First-principles data

TaN (P-62m), Be on N's site, rich limits set by the pure elements or spontaneous vacancies, ignoring other compounds by optB86b-vdW on r²SCAN geometries (remark: not checked against measurements; may not be converged with the cell's size) => solution energy (Ta-rich, Be from bulk Be) 2.48 eV, solution energy (N-rich, Be from bulk Be) 5.17 eV
one Na atom adsorbed on clean p(2×2)-reconstructed Si(100) with asymmetric dimers by transition-state theory on rev-vdW-DF2 with r²SCAN+rVV10's prefactor (remark: the same calculation in r2SCAN+rVV10 missed its lab check on barriers; the search for paths was incomplete; probably depends on the cell's size; the prefactor is assumed, and may be tenfold off) => rate per path of hopping in the easiest direction (25 °C) 1.5e+09 s⁻¹, rate per path of hopping in the easiest direction (100 °C) 5.7e+09 s⁻¹, rate per path of hopping in the easiest direction (250 °C) 2.7e+10 s⁻¹
IrO2 (P42/mnm), Sn migration by the vacancy mechanism, on Ir's site, paired with a vacancy of Ir, rich limits set by the pure elements or spontaneous vacancies, ignoring other compounds by optB86b-vdW on r²SCAN geometries (remark: the same calculation in r2SCAN missed its lab check; a structure wasn't relaxed in its final electronic state; diffusion in real samples may be far faster) => activation energy of diffusion with equilibrium vacancies (Ir-rich) 7.62 eV, activation energy of diffusion with equilibrium vacancies (O-rich) 4.78 eV
Ni2Si (Pnma), Co2Si-type structure, axes b < a < c, in tension along [001], other stresses relaxed by DFT-r2SCAN (remark: not checked against measurements) => engineering tensile strain at the peak stress 18.8 %
Sn monomer at an A step (square microfacet) on Pd(111) by transition-state theory on PBEsol (remark: the same calculation in r2SCAN+rVV10 missed its lab check on barriers; only a scale, as the barrier is under 3 kT) => rate per path of hopping on the terrace (250 °C) 1.2e+11 s⁻¹, rate per path of hopping on the terrace (400 °C) 2.2e+11 s⁻¹
intermediate in the gas-phase formation of HfH3Cl and AlH2Cl from HfH2Cl2 and AlH3 via ligand exchange, singlet, with both the old and the new bonds by ωB97X-D3(BJ) => entropy at 298 K and 1 bar relative to the separated reactants -141.6 J/(mol K), Hf-Al distance (additional bond between the two reactants) 3.15 Å, Hf-Al Mayer bond order (additional bond between the two reactants) 0.17, total Hirshfeld charge on the first reactant's atoms 0.05 e
w-ZnO:Ca with Ca at 8.33% of cation sites, (0001) film at +1% biaxial strain, one quasi-random Zn44Ca4O48 cell, uniform polarization reversal through the layered hexagonal structure by DFT-r2SCAN (remark: not checked against measurements) => switching barrier 172.9 meV per formula unit, energy of the reversed state relative to the start, with the dopants left in place 0.0 meV per formula unit, spontaneous polarization (half the charge switched along c) 75.7 μC/cm²
bare Ag(111), ordered monolayer of the thiol C12H23F3S (R-SH → RS* + ½ H2, R = 12,12,12-trifluorododecyl), 4.63 molecules per nm², 1 per cell by BEEF-vdW on rev-vdW-DF2 geometries (remark: this kind of calculation missed its lab check; without the metal adatoms that real thiolates bind; such changes were mostly too negative) => change in work function on coating 0.86 eV